First-principles data

Calculations on chlorine atoms randomly occupying silicon lattice sites in orthorhombic rhodium silicide (No. 62) (defect-to-lattice-site ratio 6.0:100, corresponding to 12% of the silicon positions) with DFT-PBEsol (remark: a cell changed shape, which a film might not allow) yield a density of 7.84 g/cm³ and a volume change from the perfect crystal with as many sites (uncertain by 0.5 points or more) of 3.4 %.